DFT results

With ωB97X-D3(BJ), we obtain for the gas-phase oxygen atom transfer (OAT) reaction of Pt(CH3)2(CO)2 with N2O forming PtO(CH3)2(CO)2 and N2 an activation entropy at 298 K and 1 bar (from separated reactants, singlet path) of -123.8 J/(mol K) and a zero-point contribution to the activation enthalpy (from separated reactants, singlet path) of -9.3 kJ/mol.
With ωB97X-D3(BJ), we obtain for the gas-phase abstraction Cu(P(CH3)3)Cp + O → Cu(P(CH2)(CH3)2)Cp + OH an activation entropy at 298 K and 1 bar (from separated reactants, triplet path) of -123.1 J/(mol K) and a zero-point contribution to the activation enthalpy (from separated reactants, triplet path) of -12.9 kJ/mol.
Calculations on the gas-phase reaction Hf(CH3)2Cp2 + HOSiH2OSiH2OH → Hf(OSiH2OSiH2OH)(CH3)Cp2 + CH4 (path: direct proton transfer from the second OH; second reactant: a molecular model of a pair of neighbouring silanols; surface modeled: silica) with ωB97X-D3(BJ) yield an activation entropy at 298 K and 1 bar (from separated reactants, singlet path) of -221.5 J/(mol K) and a zero-point contribution to the activation enthalpy (from separated reactants, singlet path) of 2.1 kJ/mol.
With ωB97X-D3(BJ), we obtain for the protolytic ligand exchange Al(CH3CH(CH3)O)(CH3)2 + CH3CH2OH → Al(CH3CH(CH3)O)(CH3CH2O)(CH3) + CH4 in the gas phase an activation entropy at 298 K and 1 bar (from separated reactants, singlet path) of -195.4 J/(mol K) and a zero-point contribution to the activation enthalpy (from separated reactants, singlet path) of -3.5 kJ/mol.
Calculations on the gas-phase abstraction Rh(MeCp)(chd) + CH3 → Rh(cyclo[C(CH2)CHCHCHCH])(chd) + CH4 (chd: 1,3-cyclohexadiene) with ωB97X-D3(BJ) yield an activation entropy at 298 K and 1 bar (from separated reactants, doublet path) of -138.9 J/(mol K) and a zero-point contribution to the activation enthalpy (from separated reactants, doublet path) of -2.4 kJ/mol.
Calculations on the bimolecular gas-phase insertion step GeH2 + SiBr4 → GeH2BrSiBr3 with ωB97X-D3(BJ) yield an activation entropy at 298 K and 1 bar (from separated reactants, singlet path) of -151.4 J/(mol K) and a zero-point contribution to the activation enthalpy (from separated reactants, singlet path) of 8.0 kJ/mol.
Calculations on the gas-phase abstraction Rh(EtCp)(cod) + H → Rh(cyclo[C(CHCH3)CHCHCHCH])(cod) + H2 (cod: 1,5-cyclooctadiene) with ωB97X-D3(BJ) yield an activation entropy at 298 K and 1 bar (from separated reactants, doublet path) of -93.3 J/(mol K) and a zero-point contribution to the activation enthalpy (from separated reactants, doublet path) of -7.6 kJ/mol.
With ωB97X-D3(BJ), we obtain for the gas-phase abstraction Ir(EtCp)(CO)2 + O → Ir(cyclo[C(CHCH3)CHCHCHCH])(CO)2 + OH an activation entropy at 298 K and 1 bar (from separated reactants, triplet path) of -129.9 J/(mol K) and a zero-point contribution to the activation enthalpy (from separated reactants, triplet path) of -14.0 kJ/mol.
With ωB97X-D3(BJ), we obtain for the formation of IrH(Me-amd)(SiHCl2)(CO)2 from Ir(Me-amd)(CO)2 and SiH2Cl2 by gas-phase oxidative addition (Me-amd: N,N'-dimethylacetamidinate) an activation entropy at 298 K and 1 bar (from separated reactants, singlet path) of -180.2 J/(mol K) and a zero-point contribution to the activation enthalpy (from separated reactants, singlet path) of 1.4 kJ/mol.
Calculations on the reaction of HfCl4 with HBr to form HfBrCl3 and HCl in the gas phase with ωB97X-D3(BJ) yield an activation entropy at 298 K and 1 bar (from separated reactants, singlet path) of -133.0 J/(mol K) and a zero-point contribution to the activation enthalpy (from separated reactants, singlet path) of -2.4 kJ/mol.
With ωB97X-D3(BJ), we obtain for the gas-phase protolysis WH(NH2)Cp2 + NH3 → W(NH2)2Cp2 + H2 an activation entropy at 298 K and 1 bar (from separated reactants, singlet path) of -147.7 J/(mol K) and a zero-point contribution to the activation enthalpy (from separated reactants, singlet path) of -7.3 kJ/mol.
With ωB97X-D3(BJ), we obtain for the gas-phase protolysis Pt(CH3)(NH2)2Cp + NH3 → Pt(NH2)3Cp + CH4 an activation entropy at 298 K and 1 bar (from separated reactants, singlet path) of -153.1 J/(mol K) and a zero-point contribution to the activation enthalpy (from separated reactants, singlet path) of -5.8 kJ/mol.